HfSn3O6 (hafnium tin oxide) (space group P4/mmm, No. 123); DFT (PBEsol); hole conductivity effective mass (directional harmonic mean) 0.399 m0
ScTaO4 (scandium tantalum oxide) (space group I-4m2, No. 119); vdW-DF2; hole conductivity effective mass (directional harmonic mean) 2.019 m0
AuGaO3 (gold gallium oxide) (space group C2/c, No. 15); DFT (PBEsol) (remark: doubtful); hole conductivity effective mass (directional harmonic mean) 1.095 m0
AlYO3 (aluminum yttrium oxide) (space group P3m1, No. 156), at 10 GPa; DFT (PBEsol); hole conductivity effective mass (directional harmonic mean) 1.226 m0
Cs2NaLaCl6 (cesium sodium lanthanum chloride) (space group P4/mmm, No. 123); DFT (LDA) (remark: doubtful); hole conductivity effective mass (directional harmonic mean) 4.004 m0
Al3P2As (space group Pmm2, No. 25); DFT (PBE); hole conductivity effective mass (directional harmonic mean) 0.422 m0
W2MoO9 (tungsten molybdenum oxide) (space group Cmmm, No. 65), +0.75% shear strain between [100] and [010]; DFT (PBE) (remark: doubtful); hole conductivity effective mass (directional harmonic mean) 1.733 m0
ScGa2AlS6 (scandium gallium aluminum sulfide) (space group R3, No. 146); DFT (r2SCAN); hole conductivity effective mass (directional harmonic mean) 0.873 m0
SnGeCO (space group R3m, No. 160); revPBE; hole conductivity effective mass (directional harmonic mean) 0.560 m0
Zn4Se3Te (space group P3m1); DFT (r2SCAN); hole conductivity effective mass (directional harmonic mean) 0.312 m0
SnSiO4 (space group P21/c), -1.2% biaxial strain in the (001) plane; DFT (r2SCAN); hole conductivity effective mass (directional harmonic mean) 1.423 m0; strain-induced change in total energy 4.382 meV/atom; average of the two in-plane principal stresses (tension taken as positive) -5.610 GPa
RbKAl2Br8 (rubidium potassium aluminum bromide) (space group Cmmm, No. 65); r2SCAN+rVV10; hole conductivity effective mass (directional harmonic mean) 2.444 m0
Ga2B2N3As (space group Pmm2, No. 25), at 6 GPa; rev-vdW-DF2 (remark: doubtful); hole conductivity effective mass (directional harmonic mean) 1.108 m0
Ba3SnI8 (barium tin iodide) (space group P3m1, No. 156); rev-vdW-DF2; hole conductivity effective mass (directional harmonic mean) 2.063 m0
ordered Si0.25Ge0.75O2 (space group C2, No. 5), -2% uniaxial strain along [010]; DFT (PBE); hole conductivity effective mass (directional harmonic mean) 2.607 m0
CdF2 (cadmium fluoride) (space group P42/mnm, No. 136); PW91 (remark: doubtful); hole conductivity effective mass (directional harmonic mean) 2.774 m0
Y3TaO7 (yttrium tantalum oxide) (space group C2221, No. 20); DFT (PBEsol); hole conductivity effective mass (directional harmonic mean) 1.820 m0
K2SeBr6 (space group Fm-3m, No. 225), +1% uniaxial strain along [110]; PBEsol+D3(BJ) (remark: doubtful); hole conductivity effective mass (directional harmonic mean) 0.845 m0
cubic SrHfO3; WC (remark: doubtful); hole conductivity effective mass (directional harmonic mean) 1.289 m0
ordered In0.5Ga0.5S (space group R3m, No. 160); PBE+D3(BJ); hole conductivity effective mass (directional harmonic mean) 0.302 m0; arithmetic mean of the Voigt and Reuss shear moduli 19.90 GPa; polycrystalline Young's modulus (Hill) 49.58 GPa; C11 90.83 GPa; C12 27.05 GPa
Zr2TiS6 (space group C2/m); rev-vdW-DF2; hole conductivity effective mass (directional harmonic mean) 0.625 m0
HfZr4O10 (space group I4/m), +0.75% biaxial strain in the (001) plane; DFT (LDA); hole conductivity effective mass (directional harmonic mean) 0.694 m0
ZnN4H8Br2 (space group C2/m), +1% biaxial strain in the (001) plane; DFT (r2SCAN) (remark: doubtful); hole conductivity effective mass (directional harmonic mean) 1.388 m0
B1 MgO, +1.6% biaxial strain in the (001) plane; DFT (PBE); hole conductivity effective mass (directional harmonic mean) 0.848 m0